When orthorhombic BaCuVO₃(PO₄) (space group Pnma) is calculated with r2SCAN+U, the ρ_calc is 4.44 g/cm3 and the energy relative to competing phases is 24 meV per atom.

When tetragonal SrAu₂O₄ (space group I4₁/a) is calculated with r²SCAN, the ρ_calc is 9.21 g/cm3, the energy relative to competing phases is -220 meV per atom and the E_coh is 4.10 eV/atom.

We ran r²SCAN on cubic DyAs (dysprosium arsenide) (space group Fm3̄m) and found that its ρ_calc is 8.07 g/cm3, its energy relative to competing phases is -295 meV per atom and its D(E_F) is 0.08 per eV per atom.

We ran r²SCAN on filled beta-Mn-type Mo₃Ni₂N and found that its ρ_calc is 9.65 g/cm3, its energy relative to competing phases is -47 meV per atom, its E_coh is 5.44 eV/atom and its D(E_F) is 0.39 per eV per atom.

We ran r²SCAN on orthorhombic Zn₂TiON₂ (space group Cmc2₁) and found that its ρ_calc is 5.09 g/cm3, its energy relative to competing phases is 18 meV per atom and its E_coh is 4.58 eV/atom.

When TiFeSb (space group F-43m) is calculated with r²SCAN, the ρ_calc is 6.93 g/cm3, the energy relative to competing phases is 21 meV per atom, the E_coh is 4.31 eV/atom and the D(E_F) is 0.40 per eV per atom.

We ran r²SCAN on monoclinic Ti₄V₃ (space group P2₁/m) and found that its ρ_calc is 5.04 g/cm3, its energy relative to competing phases is 8 meV per atom, its E_coh is 4.68 eV/atom and its D(E_F) is 0.87 per eV per atom.

We ran r²SCAN on tetragonal YCo₂Ge₂ (space group I4/mmm) and found that its ρ_calc is 7.40 g/cm3, its energy relative to competing phases is -67 meV per atom, its E_coh is 4.82 eV/atom and its D(E_F) is 0.48 per eV per atom.

We ran r²SCAN on tetragonal Fe₂Pd₅ (space group I4/mmm) and found that its ρ_calc is 10.71 g/cm3, its energy relative to competing phases is 12 meV per atom, its E_coh is 4.41 eV/atom and its D(E_F) is 0.58 per eV per atom.

We ran r²SCAN on μ-Mo₆Fe₇ and found that its ρ_calc is 9.29 g/cm3, its energy relative to competing phases is 129 meV per atom, its E_coh is 4.98 eV/atom and its D(E_F) is 0.95 per eV per atom.

We ran r2SCAN+rVV10 on orthorhombic HfGe (space group Pnma) and found that its ρ_calc is 11.60 g/cm3, its energy relative to competing phases is 0 meV per atom, its E_coh is 6.10 eV/atom and its D(E_F) is 0.16 per eV per atom.

When orthorhombic CaSbO₂Cl (space group Cmcm) is calculated with r2SCAN+rVV10, the ρ_calc is 4.52 g/cm3, the energy relative to competing phases is -43 meV per atom and the E_coh is 4.75 eV/atom.

We ran r2SCAN+rVV10 on orthorhombic Mg₂ZnTe₃ (space group Cmc2₁) and found that its ρ_calc is 4.35 g/cm3 and its E_coh is 2.99 eV/atom.

When tetragonal Ti₅CoSb₂ (space group I4/mcm) is calculated with r²SCAN, the ρ_calc is 6.50 g/cm3, the energy relative to competing phases is 40 meV per atom, the E_coh is 4.63 eV/atom and the D(E_F) is 0.94 per eV per atom.

We ran r2SCAN+rVV10 on orthorhombic Ag₂(NO₃)Cl (space group Pnma) and found that its ρ_calc is 5.16 g/cm3, its energy relative to competing phases is -2 meV per atom and its E_coh is 3.44 eV/atom.

We ran r²SCAN on TiRh2 (space group Cmmm) and found that its ρ_calc is 9.87 g/cm3, its energy relative to competing phases is 28 meV per atom, its E_coh is 5.95 eV/atom and its D(E_F) is 0.67 per eV per atom.